{"compound": "trigonal InScAl4N6", "space_group": "No. 156", "system": "neutral Sc-on-Al antisite defect (Sc_{Al}) (site 3 of 4), 36-atom cell", "method": "hybrid DFT (HSE06)", "theoretical widest band gap in the vicinity of the Fermi level [eV]": 2.938, "theoretical gap between the highest occupied and lowest unoccupied levels [eV]": 2.938}
{"compound": "monoclinic ordered Ge0.75Si0.25O2", "space_group": "No. 3", "system": "neutral O vacancy (V_{O}) (site 2 of 4), 24-atom cell", "method": "HSE06@PBE", "theoretical widest band gap in the vicinity of the Fermi level [eV]": 2.434, "theoretical gap between the highest occupied and lowest unoccupied levels [eV]": 2.434}
{"compound": "trigonal K2NaCl3", "space_group": "No. 164", "system": "neutral Na vacancy (V_{Na}), under -1.2% of biaxial strain in the (0001) plane ({111} on the underlying cubic axes), 24-atom cell", "method": "DFT-LDA", "theoretical widest band gap in the vicinity of the Fermi level [eV]": 4.805, "theoretical gap between the highest occupied and lowest unoccupied levels [eV]": 0.000}
{"compound": "HgCdS2", "space_group": "Cm", "system": "neutral S vacancy (site 1 of 6), 36-atom cell", "method": "B3LYP", "theoretical widest band gap in the vicinity of the Fermi level [eV]": 2.305, "theoretical gap between the highest occupied and lowest unoccupied levels [eV]": 2.305}